Q: What does MACE-MPA-0 (machine-learned potential) give for Ru3Zn (space group P4/mmm)?
A: The bulk modulus is 233 GPa.

Task: estimate the DFT-r2SCAN result for ordered In0.75Al0.25Sb (space group R3m).
Answer: computed energy band gap 0.4 eV

Task: estimate the DFT-r2SCAN result for Ta3W (space group Immm).
Answer: average DOS within approximately ±0.2 eV of the Fermi level 0.881 states/eV per atom, avg. Fermi velocity vF 5.181 10⁵ m/s, Drude plasma energy ħω_p averaged over directions 6.926 eV and mean ρ0 × λ over crystal directions 6.520 10⁻¹⁶ Ω m²

Task: estimate the HSEsol result for CdSnSe2 (space group P4/mmm) (on the lattice of CdHgSe2) (remark: without LO-TO splitting).
Answer: highest optical phonon frequency at Γ 153 cm^-1